Computed values

Ta3Ir5 in Amm2 / r²SCAN / largest Ir–ligand distance in the first coordination shell: 2.891 angstrom
IrRhPt10 in C2/m, +3% biaxial strain in the (001) plane / r²SCAN / largest Ir–ligand distance in the first coordination shell: 2.850 angstrom / relative change in the (001) interplanar spacing: -4.004 %